DFT results

C14H18O10S2 [P-1]
functional: r2SCAN+rVV10
Bader partial charge averaged over C sites: 0.43 e
Bader partial charge averaged over H sites: 0.22 e
Bader partial charge averaged over O sites: -1.25 e
Bader partial charge averaged over S sites: 1.24 e

Ca3GeN [Pm-3m]
functional: DFT (r2SCAN)
Bader partial charge averaged over Ca sites: 1.37 e
Bader partial charge averaged over Ge sites: -2.09 e
Bader partial charge averaged over N sites: -2.01 e

C14H4N2O8Zn2 [P4_2/mnm]
functional: r2SCAN+rVV10
Bader partial charge averaged over Zn sites: 1.38 e
Bader partial charge averaged over C sites: 0.67 e
Bader partial charge averaged over O sites: -1.24 e
Bader partial charge averaged over N sites: -1.35 e
Bader partial charge averaged over H sites: 0.10 e

In4Ni2La5 [Pbam]
functional: DFT (r2SCAN)
Bader partial charge averaged over La sites: 1.20 e
Bader partial charge averaged over Ni sites: -1.12 e
Bader partial charge averaged over In sites: -0.94 e